{"compound": "VNiP", "space_group": "P-62m, #189", "system": "copper replacing nickel, 1 out of 9", "method": "LDA", "remark": "doubtful: it includes the strain energy of another functional's geometry", "substitution energy [eV]": 1.2}
{"compound": "Y2NiIn", "space_group": "P4/mmm, #123", "system": "(110) surface plane, 9.6 Å slab", "method": "r2SCAN", "E_surf [J/m^2]": 1.0}
{"compound": "Ni3In", "space_group": "P63/mmc, #194", "system": "tin replacing indium, 1 out of 6", "method": "PBEsol", "electronic density of states near the Fermi level (within about 0.4 eV) [states/eV per atom]": 1.173, "total spin magnetic moment of the cell [μB]": 1.895, "maximum site-projected spin moment [μB]": 0.126}
{"compound": "Pd2PtAgO6", "space_group": "Cmmm, #65", "method": "PBEsol", "volume per atom [A^3/atom]": 11}
{"compound": "Ga4AlAs4Sb", "space_group": "R3m, #160", "system": "(11-20) surface plane, 6.1 Å slab", "method": "optPBE-vdW", "remark": "doubtful: it includes the strain energy of another functional's geometry", "E_surf [J/m^2]": 0.7}
{"compound": "CrPt5", "space_group": "Cmmm, #65", "system": "(010) surface plane, 17.5 Å slab", "method": "r2SCAN", "average nearest-neighbor distance ⟨d_NN⟩ [Å]": 2.704, "film thickness t from the outermost nuclear positions [Å]": 15.50, "minimum interatomic distance [Å]": 2.661}
{"compound": "Ga2GeO", "space_group": "Fdd2", "method": "PBEsol", "electronic density of states near the Fermi level (within about 0.4 eV) [states/eV per atom]": 0.114}
{"compound": "Au3CuIn2Sn6", "space_group": "P-3m1", "system": "(10-10) surface, 11.4 Å film", "method": "HISS", "electronic density of states near the Fermi level (within about 0.2 eV) [states/eV per atom]": 0.340}
{"compound": "GdAl2Si2", "space_group": "P-3m1", "system": "(11-20) surface, 4.2 Å film", "method": "r²SCAN+SOC", "work function [eV]": 3.9}
{"compound": "NbMoS2Se2", "system": "phosphorus replacing sulfur (next to 1 Mo and 2 Nb) in a sheet, 1 out of 12", "method": "HSEsol", "remark": "doubtful", "work function [eV]": 5.8}
{"compound": "Pb10S9Se", "space_group": "C2/m, #12", "system": "neutral sulfur vacancy (site 1 of 5), cell size N_atoms = 40", "method": "HSE06", "average nearest-neighbor outward relaxation at the defect site [Å]": -0.064, "displacement d_max of the most displaced host atom [Å]": 0.065}
{"compound": "Sc5ZrSb6", "space_group": "C2/m, #12", "system": "(010) surface plane, 12.3 Å slab", "method": "PBEsol", "E_surf [J/m^2]": 1.2}